Calculated properties

[r2SCAN+rVV10] W2Si2AsP5 (space group P3m1), temperature: 300: highest directional κ_L at 300 K (r2SCAN+vdW) = 89.4 W/m-K, isotropic average of the lattice thermal conductivity tensor at 300 K without isotopic disorder (phonon Boltzmann equation, r2SCAN meta-GGA) = 63.54 W/m-K, proportion of heat-carrying phonon scattering due to four-phonon interactions in an r2SCAN BTE calculation at 300 K = 8.0 %, Λ at κ_cum/κ_L = 0.5 (r2SCAN phonon BTE, 300 K) = 224.6 nm, aa component of the lattice thermal conductivity tensor at 300 K (BTE with r2SCAN force constants) = 89.45 W/m-K, κ_ph(300 K) parallel to b from the Peierls–Boltzmann equation at the r²SCAN level = 89.45 W/m-K
[r2SCAN+rVV10] WMoS4 (space group P-3m1), temperature: 300: highest directional κ_L at 300 K (r2SCAN+vdW) = 145.3 W/m-K, isotropic average of the lattice thermal conductivity tensor at 300 K without isotopic disorder (phonon Boltzmann equation, r2SCAN meta-GGA) = 121.92 W/m-K, proportion of heat-carrying phonon scattering due to four-phonon interactions in an r2SCAN BTE calculation at 300 K = 3.5 %, Λ at κ_cum/κ_L = 0.5 (r2SCAN phonon BTE, 300 K) = 278.9 nm, aa component of the lattice thermal conductivity tensor at 300 K (BTE with r2SCAN force constants) = 145.28 W/m-K, κ_ph(300 K) parallel to b from the Peierls–Boltzmann equation at the r²SCAN level = 145.28 W/m-K